First-principles data

| Formula | Symmetry | Case | Method | Bader charge of Al (one atom 4.1 Å from the defect's centre) [e] | Bader charge of Al (one atom 4.6 Å from the defect's centre) [e] |
|---|---|---|---|---|---|
| wurtzite AlN | P63mc | Be on Al's site next to Si on Al's site, charge 0 | DFT-r2SCAN | 2.40 | 2.40 |